Simulation summary

monoclinic-phase HfO2(-111) without adsorbates, one impact of a neutral 25 eV Xe atom, along the surface normal, aiming point 0.1 Å from the uppermost Hf atom, trajectory missing O at the top by 1.69 Å and Hf 0.9 Å below the top by 0.10 Å, 0 K slab, at the instant of maximum force on the projectile | r²SCAN molecular dynamics (remark: the total energy wasn't well conserved; one trajectory, not a mean) | kinetic energy E_kin of the bombarding particle 3.26 eV